First-principles data

Crystal	Symmetry	System	Functional	Result
Cr$_{5}$N$_{6}$Ta	Cm	-	PET-OMat-S (machine-learned potential)	mean atomic volume 8.6 A^3/atom
cupric oxide	P4$_{2}$/mmc	-2.25% (001) biaxial strain, out-of-plane dimension fixed	MACE-MPA-0 (machine-learned potential)	strain-induced change in total energy 9.137 meV per atom; mean in-plane normal stress in the tension-positive convention -6.082 GPa